DFT results

When Hg2SnS2Te in I4/mmm is calculated with SCAN, the electronic density of states near the Fermi level (within about 0.2 eV) is 0.274 states/eV per atom. When β-MoB2 is calculated with OFR2, the electronic density of states near the Fermi level (within about 0.2 eV) is 0.313 states/eV per atom. When tetragonal TiRh (uniaxial [001] strain of +1.5%) is calculated with DFT (r2SCAN) (remark: doubtful: the average over energy may be far from the value at the Fermi level itself, and can even change the other way), the electronic density of states near the Fermi level (within about 0.2 eV) is 1.147 states/eV per atom. We ran revTPSS on HgSnBi2 in No. 59 and found that its electronic density of states near the Fermi level (within about 0.2 eV) is 0.493 states/eV per atom. When L12 TaIr3 in No. 221 is calculated with DFT-PBEsol, the electronic density of states near the Fermi level (within about 0.2 eV) is 0.368 states/eV per atom, the mean Fermi speed is 6.056 10⁵ m/s, the shear modulus (VRH average) is 226.7 GPa, the Young's modulus E in the Hill approximation is 561.0 GPa, the c11 is 579.5 GPa and the c12 is 244.4 GPa. We ran DFT-PBEsol on Mn3CoGa4 in P4/mmm (+1% biaxial strain in the (110) plane) and found that its electronic density of states near the Fermi level (within about 0.2 eV) is 0.442 states/eV per atom, its near-E_F spin polarization is -20.27 %, its highest spin magnetic moment among all atomic sites is 2.401 μ_B, its total energy per atom referenced to zero strain is 1.677 meV atom⁻¹ and its average in-plane normal stress (+ tensile, − compressive) is 2.185 GPa. When Hf2AlN in No. 166 is calculated with DFT (r2SCAN), the electronic density of states near the Fermi level (within about 0.2 eV) is 0.330 states/eV per atom and the mean Fermi speed is 5.427 10⁵ m/s. In experiments on Fe0.6Co0.4 (alloy), the magnetic anisotropy constant is 0.0045 MJ/m³ (293 K, K1; composition in %). When Fe3Co2 in P-3m1 is calculated with DFT-PBEsol, the electronic density of states near the Fermi level (within about 0.2 eV) is 0.674 states/eV per atom, the near-E_F spin polarization is -53.48 %, the highest spin magnetic moment among all atomic sites is 2.725 μ_B, the MAE density (easy axis if positive) is -0.561 MJ/m³ and the m_L (most magnetic element) is 0.059 μ_B. We ran DFT (LDA) on KYNb2O6 in I-42m (on the lattice of KLaNb2O6) and found that its electronic density of states near the Fermi level (within about 0.2 eV) is 0.372 states/eV per atom. We ran v2-sregTM on Sc6RuSe2 in No. 189 and found that its electronic density of states near the Fermi level (within about 0.2 eV) is 0.983 states/eV per atom. We ran DFT (r2SCAN) on Ta3NbRu4 in I4/mmm (+1.6% uniaxial strain along [110]) and found that its electronic density of states near the Fermi level (within about 0.2 eV) is 0.802 states/eV per atom, its total energy per atom referenced to zero strain is 4.384 meV atom⁻¹ and its uniaxial stress σ (positive in tension) is 5.345 GPa. When CrB-type WB (+2.4% (001) biaxial strain, out-of-plane dimension fixed) is calculated with hybrid DFT (HSE06), the electronic density of states near the Fermi level (within about 0.2 eV) is 0.351 states/eV per atom, the mean Fermi speed is 7.470 10⁵ m/s, the total energy per atom referenced to zero strain is 30.50 meV atom⁻¹ and the average in-plane normal stress (+ tensile, − compressive) is 18.62 GPa. We ran r2SCAN+D3(BJ) on In3As2Sb in No. 164 (uniaxial [0001] strain of +1.2%) and found that its electronic density of states near the Fermi level (within about 0.2 eV) is 0.443 states/eV per atom. We ran DFT-PBEsol on Hf6Bi2As in P-62m and found that its electronic density of states near the Fermi level (within about 0.2 eV) is 0.762 states/eV per atom, its shear modulus (VRH average) is 41.97 GPa, its Young's modulus E in the Hill approximation is 112.6 GPa, its c11 is 168.4 GPa, its c12 is 98.43 GPa and its c13 is 96.92 GPa. We ran DFT (r2SCAN) on Y4Co3Zn in No. 25 (remark: doubtful: it relaxed to a cell whose proportions differ from the given one's by over 8%) and found that its electronic density of states near the Fermi level (within about 0.2 eV) is 0.691 states/eV per atom, its near-E_F spin polarization is -24.73 % and its highest spin magnetic moment among all atomic sites is 1.585 μ_B. We ran DFT (r2SCAN) on PdCo2Sn4 in No. 12 ((100) biaxial strain, ε = +1.6%) and found that its electronic density of states near the Fermi level (within about 0.2 eV) is 0.616 states/eV per atom, its total energy per atom referenced to zero strain is 5.968 meV atom⁻¹ and its average in-plane normal stress (+ tensile, − compressive) is 3.072 GPa.